Calculated properties

At the DFT-PBEsol level, rutile TiO2 (space group P42/mnm) (+1% uniaxial strain along [001]) shows a strain energy of 1.247 meV atom⁻¹ and a σ (uniaxial, tension positive) of 3.769 GPa. At the MACE-MPA-0 (machine-learned potential) level, Pt2CuAl (space group P4/mmm) (-1.5% uniaxial strain along [110]) shows a strain energy of 2.512 meV atom⁻¹ and a σ (uniaxial, tension positive) of -3.939 GPa.